First-principles data

* Sr-Ag-Au-Ga compound Sr2Ag3AuGa4 (P-4m2): r²SCAN states at the Fermi level per eV per atom of its element (Sr 4d) 0.51, states at the Fermi level per eV per atom of its element (Ag 4d) 0.071, states at the Fermi level per eV per atom of its element (Au 5d) 0.11, states at the Fermi level per eV per atom of its element (Ga 4s) 0.050, states at the Fermi level per eV per atom of its element (Ga 4p) 0.60
* Y-Ru-Ga compound Y3RuGa3 (C2/m): r²SCAN states at the Fermi level per eV per atom of its element (Y 4d) 0.77, states at the Fermi level per eV per atom of its element (Ru 4d) 0.76, states at the Fermi level per eV per atom of its element (Ga 4s) 0.023, states at the Fermi level per eV per atom of its element (Ga 4p) 0.41